According to a learned potential, which relaxed it where DFT didn't, LiFePt2O6 in P21/m has a volume V from ML-potential-only geometry optimization of 11.44 Å3/atom, a ΔE_f (MLIP-only relaxation) of -1.063 eV atom⁻¹ and a MLIP E_hull (MLIP-relaxed structure) of 115 meV per atom.